1. B2Be4C3Ti2 [R-3m]: r2SCAN+rVV10 E_form -0.6 eV atom⁻¹
2. Co3RhS8 [R-3]: r2SCAN E_form -0.5 eV atom⁻¹
3. AlNaO6Pd2 [Cmcm]: r2SCAN+rVV10 net magnetization 0.0 μB per atom
4. Na2MgGeS4 [Pc]: HSE06 calculated band-gap energy 4.0 eV